Simulation summary

Crystal & Symmetry & Functional & Average electron effective mass [m₀] \\
\hline
orthorhombic Hf$_{3}$ZrO$_{8}$ & C222 & LAK & 0.69 \\